Calculated properties

formula	symmetry	functional	cell length a [angstrom]	lattice parameter b [angstrom]	unit cell dimension c [angstrom]	calculated density [g cm⁻³]	mean nearest-neighbor separation [angstrom]
TiV3O8	Pmmm	PBEsol	2.846	6.426	6.460	4.620	1.914